With r2SCAN+rVV10, we obtain for the (10-10) surface of Cs3AgSe2 (R-3c) a specific surface energy of 0.32 J/m^2.

With the study of a defect (r2SCAN, against HSE06's band edges), we obtain for a Pd interstitial defect in Si2ON2 (Cmc21) an E_f(defect) at E_F = (E_V + E_C)/2 for the most favorable chemical potentials of 3.25 eV and an energy to form the interstitial from its elemental reservoir at a mid-gap Fermi level of 3.01 eV.

Calculations on the (010) surface of TiTa3Si2 (Fmm2) with DFT (r2SCAN) yield a specific surface energy of 3.02 J/m^2.

With r2SCAN+rVV10, we obtain for TaWMo (Fmm2) a net magnetization of 0.00 μB per atom.